Computed values

Mg2Y2LuIn in P-3m1, -0.75% biaxial strain in the (0001) plane by PET-OMAD-S (machine-learned potential) -> volume 25 Å³ per atom